Crystal, Space group, System, Method, Remark, Magnetic moment per atom [μB per atom]
UNi₅Al₂, I4/mmm, -, DFT (r2SCAN), -, 0.23
MnTiF₆, Fm3̄m, (111) plane strained biaxially by -1.5%, WC, -, 0.62
TiNbF6, Fm-3m, -, MS0, doubtful, 0.38
BaSrTiRuO6, F-43m, "+4.5% uniaxial strain along [111], other dimensions held", hybrid DFT (HSE06), -, 0.20
Rh₆MnCuGa₈, I4/mmm, -, N12, -, 0.12
AlVNb₂O₈, Cm, ferromagnetic order, hybrid DFT (HSE06), -, 0.17
V₃As₂, P4/m, (110) plane strained biaxially by -1.5%, DFT (PBEsol), -, 0.13
HfTiVTe₆, P3m1, -, HSE06+D3(BJ), -, 0.15
TiMo3S2Se4Te2, P3m1, -, GAM, -, 0.02
Y₂Mn₂CSi₂, C2/m, ferromagnetic order, DFT (r2SCAN), -, 0.40
MnOF, P41212, -, hybrid DFT (HSE06), not the ground state, 1.33
Au₂Ni₂TeO₆, C2/m, using the Ag₂Ni₂TeO₆ cell parameters, DFT (r2SCAN), -, 0.35
Fe₃CoMnNi, P4mm, (001) plane strained biaxially by -1.6%, DFT (PBEsol), -, 1.78
Ni₃Cu, Pmmn, -, DFT-LDA, -, 0.36
MnTe, F-43m, +0.75% biaxial strain in the (111) plane, hybrid DFT (HSE06), -, 2.50
Hf₂MnAu₉, P4/mmm, using the Nb₂MnAu₉ cell parameters, optB86b-vdW, -, 0.38